{"compound": "barium magnesium oxide (BaMgO2)", "space_group": "P3_121", "method": "r2SCAN", "volume [Å³ per atom]": 17.0}
{"compound": "yttrium molybdenum oxide (Y2MoO7)", "space_group": "P-1", "method": "r2SCAN+rVV10", "energy of formation [eV per atom]": -2.89}
{"compound": "BaMgMnN2", "space_group": "P4/nmm", "method": "r2SCAN", "bulk modulus [GPa]": 85}
{"compound": "Mn-Pb compound Mn3Pb", "space_group": "Cmcm", "method": "r2SCAN", "energy of formation [eV per atom]": 0.13}
{"compound": "Fe-Rh-Al compound FeRhAl2", "space_group": "I4/mmm", "system": "(112) face", "method": "r2SCAN", "surface energy [J/m²]": 1.93}
{"compound": "Mg3Co2Ru", "space_group": "P-3m1", "method": "r2SCAN", "volume [Å³ per atom]": 15.2}
{"compound": "D019 Co3Pt", "space_group": "P6_3/mmc", "method": "r2SCAN", "energy given off on taking up solid S [eV per S atom]": 0.92, "mass that the first step takes up as S [%]": 21.6}
{"compound": "Ga1 Ge1 Te1", "space_group": "R-3m", "method": "G₀W₀@HSE06 with spin-orbit coupling", "inversion energy by G0W0 (negative if inverted) [eV]": 1.07, "margin of the class by G0W0 [eV]": 1.07}
{"compound": "C1 Si7", "space_group": "P-43m", "method": "r2SCAN", "energy of formation [eV per atom]": 0.19}
{"compound": "zirconium vanadium chromium arsenide (Zr4V3CrAs4)", "space_group": "Pm", "system": "(20-1) face", "method": "r2SCAN", "surface energy [J/m²]": 1.92}
{"compound": "potassium cobalt ruthenium oxide (KCo3Ru4O12)", "space_group": "Im-3", "method": "r2SCAN+U", "calculated band gap [eV]": 0.00}
{"compound": "Ba3LaMo3O12", "space_group": "P-1", "method": "r2SCAN+U", "volume [Å³ per atom]": 13.9}